Calculated properties

At the PBEsol on r2SCAN geometries level, dissolved Sc in TaN (P-6m2) (rich limits set by the pure elements or spontaneous vacancies, ignoring other compounds) (remark: the same calculation in r2SCAN missed its lab check) shows an activation energy for Ta-vacancy-mediated diffusion at equilibrium under Ta-rich conditions, referenced to the most stable site of 7.00 eV and an equilibrium activation energy for diffusion by the Ta vacancy mechanism, relative to its most stable site (N-rich limit) of 4.33 eV.
According to optB86b-vdW on r2SCAN geometries, Zr solute in trigonal ditantalum carbide (P-3m1, No. 164) (rich limits from the elemental reference phases or the onset of spontaneous vacancy formation, neglecting secondary compound phases) (remark: the same calculation in r2SCAN missed its lab check) has an activation energy for Ta-vacancy-mediated diffusion at equilibrium under Ta-rich conditions, referenced to the most stable site of 8.61 eV and an equilibrium activation energy for diffusion by the Ta vacancy mechanism, relative to its most stable site (C-rich limit) of 7.61 eV.